Simulation summary

At the HSE06 ΔSCF on r2SCAN geometries level, an O atom (neighbours Ga at 1.89 Å (which has 4 O), Ga at 1.89 Å (4 O), In at 2.21 Å (5 O); 2.49 Å from the defect) at interstitial H (charge -1; as H on metal; nearest metals In at 1.7 Å, Ga at 2.4 Å, Ga at 2.9 Å, In at 2.9 Å and In at 3.2 Å) in a-In–Ga–Zn–O with cation ratio In:Ga:Zn = 3:1:1 (remark: not checked against measurements; a learned potential made the glass; usually not the lowest form at this charge; without the cell's charged background, about 0.2 eV higher per unit of positive charge) shows a XPS chemical shift ΔEb of the O 1s level relative to its mean in the defect-free film of 0.25 eV.
According to r2SCAN ΔSCF, a substitutional Y impurity at the Hf site neighboring a substitutional P impurity at the Si site in hafnon (hafnium orthosilicate) (charge 0, atom: O with 1 P at 1.53 Å, 1 Hf at 2.21 Å and 1 Y at 2.43 Å, 1.5 Å from the defect) (remark: such values missed their lab check) has an EB(O 1s) − EB(O 1s, perfect crystal) of 0.92 eV, an initial-state contribution to the O 1s core-level shift relative to the perfect crystal of 0.68 eV and a final-state relaxation contribution to the O 1s BE shift from the perfect-lattice value of 0.24 eV.
According to HSE06 ΔSCF on r2SCAN+rVV10 geometries, an O atom (bonded to C, and to Ti of the surface) of intact adsorbed MeCHO on surface-hydroxylated anatase TiO2(001) (4.7 OH_t/nm²) (adsorbed at an areal density of 0.78/nm²) (remark: not checked against measurements; the real surface's full reconstruction is left out; at best metastable, as a reacted form is lower; less sure, as electrons probably drifted into a level that the hole pulls down) has a core-level O 1s binding-energy shift (relative to O bonded to C in gaseous MeCHO) of -0.03 eV.
At the HSE06 ΔSCF on r2SCAN geometries level, a substitutional Ti impurity at the Ga site neighboring a substitutional Li impurity at the Ga site in beta-gallium(III) oxide (charge -1, on the Ga site with 6 O at 1.94 to 2.07 Å, atom: O with 1 Ti at 1.79 Å, 1 Ga at 1.84 Å and 1 Li at 2.21 Å, 1.8 Å from the defect) (remark: such values missed their lab check) shows an O 1s binding energy shift with respect to the corresponding site in the pristine bulk of -0.43 eV and an O 1s XPS chemical shift vs. the mean of all oxygen sites in the defect-free crystal of -0.66 eV.
At the HSE06 ΔSCF level, an O atom (bonded to 1 Si at 1.60 Å and 1 In at 2.15 Å with an angle of 130°; 4.0 Å from the defect's centre; 0.5 Å into the amorphous SiO2 from the interface) at an O vacancy with 2 N in place of 2 O beside it (charge 0; 1.3 Å into the amorphous InGaZnO4 from the interface) in a stack of model 2 of an amorphous SiO2 film on amorphous InGaZnO4 (remark: atoms' shifts narrowly missed their lab check; one small model of the interface; includes a wider rearrangement of the stack; atoms move off their sites; includes this model's interface dipole) shows a ΔEB(O 1s) referenced to the average line position inside the a-InGaZnO4 layer without the defect of 0.77 eV.
According to r2SCAN ΔSCF, an O atom (bonded to 3 Zr at 2.09 to 2.11 Å; 2.8 Å from the defect's centre; 4.7 Å into the monoclinic ZrO2(010) from the electrode's outer plane) at interstitial O (4.3 Å into the monoclinic ZrO2(010) from the electrode's outer plane) in a stack of monoclinic ZrO2(010) between TiN(001) electrodes with 5.5 more O per nm² (remark: atoms' shifts narrowly missed their lab check; one small model of the interface; includes a wider rearrangement of the stack) has an O 1s core-level shift relative to the same atom in the defect-free structure of -0.39 eV.
At the PBEsol ΔSCF on r2SCAN geometries level, a substitutional Y impurity at the Hf site neighboring a substitutional Sr impurity at the Hf site in ordered Hf0.5Zr0.5O2 (space group Pc, monoclinic) (polar orthorhombic phase, Hf and Zr in alternate (001) planes, charge -1, atom: O with 1 O at 1.49 Å, 1 Zr at 2.14 Å, 1 Y at 2.24 Å and 1 Sr at 2.48 Å, 2.2 Å from the defect) (remark: such values missed their lab check; less sure, as charge may have moved towards the hole) shows an O 1s binding energy shift with respect to the corresponding site in the pristine bulk of 2.55 eV and an O 1s XPS chemical shift vs. the mean of all oxygen sites in the defect-free crystal of 2.32 eV.
At the LAK ΔSCF on r2SCAN geometries level, an O atom (neighbours Zn at 1.99 Å (which has 4 O), In at 2.09 Å (5 O), In at 2.14 Å (5 O), In at 2.21 Å (6 O)) in amorphous In-Zn oxide (In:Zn = 2:1) (defect-free, quenched sample 6) (remark: not checked against measurements; a learned potential made the glass) shows a XPS chemical shift ΔEb of the O 1s level relative to its mean in the defect-free film of 0.06 eV.
According to PBEsol ΔSCF on r2SCAN+rVV10 geometries, an O atom (in C5CrO5; bonded to C) of the adsorbed product of the step Cr(CO)6 → Cr(CO)5* + CO on α-cristobalite SiO2(101) with 4.9 single silanols per nm² (coverage 0.61 per nm²) (remark: not checked against measurements; the product may have lower forms) has an O 1s binding energy minus that of O bonded to C in gaseous Cr(CO)6 of -1.66 eV.
At the r2SCAN ΔSCF on HSE06 geometries level, an O atom (bonded to 1 H at 1.00 Å and 2 In at 2.13 to 2.23 Å; bonded to the added H; 2.2 Å into the amorphous In3GaZn2O8 from the interface) at C on O's site with added H (charge +5; 0.7 Å into the amorphous In3GaZn2O8 from the interface) in a stack of amorphous Al2O3 film on amorphous In3GaZn2O8 (remark: atoms' shifts narrowly missed their lab check; one small model of the interface; includes a wider rearrangement of the stack; an unsure alignment; atoms move off their sites) shows a ΔEB(O 1s) referenced to the average line position inside the a-In3GaZn2O8 layer without the defect of 1.09 eV.
At the LAK ΔSCF on r2SCAN geometries level, an O atom (neighbours Ga at 1.84 Å (which has 4 O), Ga at 1.86 Å (4 O), Zn at 2.01 Å (5 O)) in a-In–Ga–Zn–O with cation ratio In:Ga:Zn = 2:3:1 (defect-free quenched configuration #3) (remark: not checked against measurements; a learned potential made the glass) shows a XPS chemical shift ΔEb of the O 1s level relative to its mean in the defect-free film of 0.00 eV.
According to HSE06 ΔSCF, an O atom (bonded to 2 Ge at 1.74 to 1.77 Å with an angle of 128°; 3.2 Å from the defect's centre; 0.6 Å into the amorphous GeO2 from the interface) at a Ge dangling bond (backed by three Ge) with added F (charge 0; 0.7 Å into the Ge from the interface) in a stack of (001) germanium with a nitrided GeO2 dielectric (remark: atoms' shifts narrowly missed their lab check; one small model of the interface) has an O 1s core-level shift relative to the same atom in the defect-free structure of -0.14 eV.